amorphous InGaZnO4, O atom (bonded to 2 Ga and 1 Zn at 1.82 to 1.91 Å), defect-free, quenched sample 8; HSE06 on r²SCAN geometries (remark: such values missed their lab check; a learned potential made the glass); C_Q (e²qQ/h) of ¹⁷O: 5.26 MHz
amorphous mixed oxide of indium, gallium and zinc in the atomic proportions 1:1:4, Zn atom (neighbours O at 1.91, 1.98 and 2.01 Å; nearest metal Zn at 2.84 Å; 1.88 Å from the defect) at an O vacancy (charge +1; the missing O was bonded to 1 Ga and 2 Zn; nearest metals Ga at 1.7 Å, Zn at 1.9 Å, Zn at 2.8 Å, Ga at 3.3 Å and Zn at 3.4 Å); HSE06 on r²SCAN geometries (remark: not checked against measurements; a learned potential made the glass; the isotropic part lacks core polarization; this form is never the stable one in HSE06); isotropic ⁶⁷Zn hyperfine coupling constant: 157 MHz; smallest-magnitude principal value of the ⁶⁷Zn hyperfine tensor: 148 MHz; principal ⁶⁷Zn hyperfine coupling constant of intermediate magnitude: 150 MHz; ⁶⁷Zn hyperfine coupling A_zz (largest-magnitude principal value): 173 MHz
gas-phase ligand exchange TiCpCl3 + AlH3 → TiHCpCl2 + AlH2Cl; transition-state theory with Eckart tunneling on PW6B95-D3(BJ)//ωB97X-D3(BJ) (remark: not checked against measurements; in ωB97M-V at 300 °C it's limited by collisions, so only an upper bound; overstated, as the saddle lies below the reactants); log10 of the bimolecular rate constant in cm³/(molecule·s) at 100 °C (high-pressure limit): -9.4; log10 of the bimolecular rate constant in cm³/(molecule·s) at 200 °C (high-pressure limit): -9.3; log10 of the bimolecular rate constant in cm³/(molecule·s) at 300 °C (high-pressure limit): -9.3; log10 of the bimolecular rate constant in cm³/(molecule·s) at 400 °C (high-pressure limit): -9.5
hydroxylated α-Al₂O₃(0001) slab carrying 15.3 bridging OH groups per square nanometer of surface, Al atom (in C2H6Al; bonded to 2 C, and to 2 O of the surface) of the adsorbed product of the step O-SiMe3* + AlMe3 → O-AlMe2* + SiMe4 (earlier: SiMe3(NMe2) binds at O-H and loses NMe2 as HNMe2), coverage 0.73 per nm²; HSE06 ΔSCF on r²SCAN+rVV10 geometries (remark: not checked against measurements; the product may have lower forms); Al 2p3/2 core-level shift vs. Al bonded to 3 C in gas-phase Al(CH3)3: -2.14 eV
pristine monoclinic HfO₂(1̄11), C atom (in C9H24HfN3; bonded to 3 H and C; C-C 1.52 Å) of the adsorbed product of the step Hf(NEtMe)4 → Hf(NEtMe)3* + NEtMe*, coverage 0.76 per nm²; r²SCAN ΔSCF on r²SCAN+rVV10 geometries (remark: not checked against measurements; the product may have lower forms); C 1s binding energy shift relative to C bonded to 3 H and one C in gas-phase Hf(NEtMe)4: 0.06 eV; initial-state part of the C 1s shift (relative to C bonded to 3 H and C in gaseous Hf(NEtMe)4): 1.36 eV; final-state (screening) part of the C 1s shift (relative to C bonded to 3 H and C in gaseous Hf(NEtMe)4): -1.30 eV
two-atom system of uncharged Rh and Te in free space, lowest electronic state found, relative to the separate atoms; scalar-relativistic MP2 (remark: not checked against measurements; far from CCSD(T), as second order isn't enough); interatomic potential at 1.6 Å: 14.01 eV
reaction RuCp2* + O* → Ru(cyclo[CCHCHCHCH])(Cp)* + OH* on Ru(10-11); optB88-vdW//rev-vdW-DF2 (remark: this method puts whole depositions too far uphill); ΔE_r (each adsorbed species calculated separately): -2.37 eV
Pt(111) slab, initially bare, with Br surface coverage of 7.5 atoms per square nanometre, reaction 1/2 Br2(g) → Br(surface), 0.80 nm² cell; rev-vdW-DF2//r²SCAN+rVV10 (remark: r2SCAN+rVV10 missed its lab check; a rebuilt layer, which a real surface needn't reach; r2SCAN+rVV10's magnetism here may be an artefact); average ΔE of reaction over the coverage range from zero to the present coverage: -1.24 eV; mean energy change of the reaction on going from 5.0 nm⁻² to this coverage: -0.91 eV
Si dangling bond (backed by two Si and one Ge) with added H near the interface of SiO2 on Si0.75Ge0.25(110) strained to Si, 0.9 Å into the Si0.75Ge0.25 from interface 2; HISS (remark: one site in one model; shallow levels aren't counted; a lower structure may be missing); stable charge state q for E_F anywhere in the Si₀.₇₅Ge₀.₂₅ band gap: 0.00 e
Si(111) capped by a monolayer of H, one on each topmost Si, etch step (*Si)SiCl3 + H(g) → *Si• + SiHCl3(g) (H• breaking the last Si-Si back bond), 1.15 nm² cell; HSE06-D3(BJ)//r²SCAN+rVV10 (remark: this method missed its lab check on barriers; no saddle was found; semilocal DFT tends to lower or remove radicals' barriers); overall barrier including desorption (largest rise from any state to a later one): 0.47 eV
a 4-atom Cu cluster on Mo(110), unreacted with the surface; r²SCAN+rVV10 (remark: this method missed its lab check); energy of the heaped or upright form less the flat-lying form: 1.32 eV
bare W(110) facet, reaction OMe* + H* → MeOH (ligand's removal by adsorbed hydrogen; following MeOH → OMe* + H*), 1.13 nm² cell; rev-vdW-DF2//r²SCAN+rVV10 (remark: not checked against measurements); reaction energy including product desorption: 2.35 eV; ΔE_r to the adsorbed product state, prior to desorption: 1.59 eV; desorption energy E_des (gaseous product): 0.76 eV
reaction TaCpN* → TaN* + (Cp)* on N-terminated ε-TaN(10-11); r²SCAN+rVV10//rev-vdW-DF2 (remark: this method puts whole depositions too far uphill); ΔE_r (each adsorbed species calculated separately): 0.65 eV
Ia-3 phase of In₂O₃ with fluorine incorporated at 2.08% of its oxygen sites (9.5×10²⁰ dopants per cm³), periodic array of neutral dopants, at the undoped r2SCAN lattice, no spin-orbit coupling; r2SCAN meta-GGA (remark: not checked against measurements); number of conduction-band electrons per donor: 1
amorphous indium-zinc oxide (5:1 In:Zn), O atom (bonded to 3 In and 1 Zn; 3.51 Å from the defect) at interstitial H (charge +1; as a hydroxyl; nearest metals Zn at 2.6 Å, In at 2.7 Å, Zn at 2.8 Å, In at 2.9 Å and In at 3.2 Å); r2SCAN meta-GGA (remark: not checked against measurements; a learned potential made the glass; without the cell's charged background, about 0.2 eV higher per unit of positive charge; with the core hole its sign may differ); initial-state oxygen 1s core-electron binding energy minus its mean value in the film without defects: 0.47 eV; defect-induced initial-state shift in the O 1s binding energy of the same atom: 0.29 eV
Ge monolayer on Si(001)-(2×1), bare except at the reaction site, reaction BH2* → BH* + H* (decomposition of an adsorbed fragment; the group's H moves to a surface Ge atom that is three or more bonds from its site, and its B atom bonds to a surface Ge atom that is bonded to its site) at the two atoms of one dimer (Ge-BH2 and Ge-H), 2.36 nm² cell; r²SCAN+rVV10 (remark: this method missed its lab check on barriers; the surface rearranged as it relaxed); forward reaction barrier, E_a,fwd: 1.67 eV; reverse barrier height E_b,rev: 1.18 eV
one HCl on free-standing 1L h-BN with a ring hexavacancy (6 edge atoms, one H each); rev-vdW-DF2 on r²SCAN+rVV10 geometries (remark: r2SCAN+rVV10 missed its lab check on the few such cases measured; partly strain, at r2SCAN+rVV10's lattice constant); relative energy of the membrane-crossing TS (free gas + sheet = 0): 1.71 eV; translocation barrier measured from the physisorption minimum: 1.96 eV
HfO2/SiO2 on Si0.75Ge0.25(001) strained to Si, Si atom (bonded to 1 O at 1.67 Å, 2 Si at 2.38 to 2.50 Å and 1 Ge at 2.46 Å; 1.3 Å from the defect's centre; 0.2 Å into the Si0.75Ge0.25 from the Si0.75Ge0.25/SiO2 interface at the channel's upper face) at an O vacancy (charge 0; at the Si0.75Ge0.25/SiO2 interface at the channel's upper face) in a stack; PBEsol ΔSCF on HSE06 geometries (remark: atoms' shifts narrowly missed their lab check; one small model of the interface; the alloy is an ordered stand-in; the frozen core made Si's shifts 12% too large in test molecules); XPS binding-energy shift of Si 2p from the same atom's defect-free value: -0.60 eV; Si 2p initial-state shift referenced to the same atom without the defect: -0.20 eV; Si 2p chemical shift due to final-state effects, relative to the same atom in the defect-free system: -0.40 eV
low quartz (silica), Zr–H complex (Zr_Si–Hᵢ), charge -1, atom: O with 1 Si at 1.63 Å and 1 Zr at 2.00 Å, 2.0 Å from the defect; r2SCAN meta-GGA; ground-state q_Bader(O): -1.44 e; change in O Bader charge relative to the perfect crystal: 0.18 e
gas-phase dissociation WEtF5 → WF5 + C2H5; B2GP-PLYP-D3(BJ)//ωB97X-D3(BJ) (remark: not checked against measurements); energy required to break the bond at T = 0 K: 1.98 eV
β-phase ZrF₄(1̄11), reaction Zr* + F* + Sn(acac)2(g) → Zr(acac)* + SnF(acac)(g) at a top Zr atom (originally bonded to 6 F), 1.80 nm² cell; HSE06-D3(BJ)//r²SCAN+rVV10 (remark: not checked against measurements); reaction energy for uptake of the ligand: -0.65 eV
otherwise clean silicon (001)-(2×1) surface, reaction Cl* + H* → HCl(g) (recombinative desorption) at the two atoms of one dimer (Si-Cl and C-H), 2.36 nm² cell; RPBE//r²SCAN+rVV10 (remark: not checked against measurements); reaction energy including product desorption: 2.59 eV; ΔE_r to the adsorbed product state, prior to desorption: 2.73 eV; desorption energy E_des (gaseous product): -0.14 eV
gas-phase ligand exchange between MoF₆ and BH₃ to form MoHF₅ and BH₂F; transition-state theory with Eckart tunneling on ωB97M-V//ωB97X-D3(BJ) (remark: not checked against measurements); log10 of the bimolecular rate constant in cm³/(molecule·s) at 100 °C (high-pressure limit): -16.0; log10 of the bimolecular rate constant in cm³/(molecule·s) at 200 °C (high-pressure limit): -15.2; log10 of the bimolecular rate constant in cm³/(molecule·s) at 300 °C (high-pressure limit): -14.7; log10 of the bimolecular rate constant in cm³/(molecule·s) at 400 °C (high-pressure limit): -14.3
vacuum-separated Hf₀.₅Zr₀.₅O₂ (211) slab containing 2 cation planes and constructed from the antipolar orthorhombic structure (space group Pbca), indexed on a 10.0 × 5.2 × 5.1 Å cell, Hf and Zr in alternate planes, bare; PBEsol on r²SCAN+rVV10 geometries (remark: not checked against measurements; it may have no barrier to the lower form; only metastable); γ_surf (mean of both faces): 1.24 J/m²; relative energy with the bulk monoclinic (P21/c) phase set to zero: 914.1 meV per cation; abs(E_vac(top face) − E_vac(bottom face)): 0.03 eV